First-principles data

Ti5Hf3C2N4 (#1) by HSE06 hybrid DFT (remark: doubtful: it includes the strain energy of another functional's geometry) → mixing energy relative to Hf4CN2 and Ti4CN2 in the P1 structure 31.51 meV atom⁻¹